formula	space group	system	theory	remark	overall reaction energy, normalized per atom removed [eV]
GaF3 in its bulk form	R-3c	etch reaction GaF3(s) + 2 NMe3(g) → GaF3(NMe3)2(g)	RPBE//r²SCAN+rVV10	only r2SCAN+rVV10 has a lab check's verdict	-0.63
fluorinated m-ZrO2(-111) with 18.0 F/nm²	-	reaction Zr* + 4 F* + 3 CH3COOH(g) → Zr vacancy + ZrF(CH3COO)3(g) + 3 HF(g) at a top Zr atom (originally bonded to 6 F; already out on the surface, 6.4 Å from its lattice site), in a rebuilt form of the surface, 1.33 nm² cell	RPBE//r²SCAN+rVV10	r2SCAN+rVV10 missed its lab check on which materials etch; the surface has many rebuilt forms, and lower ones may exist; the surface is metastable, as it has a lower form	1.95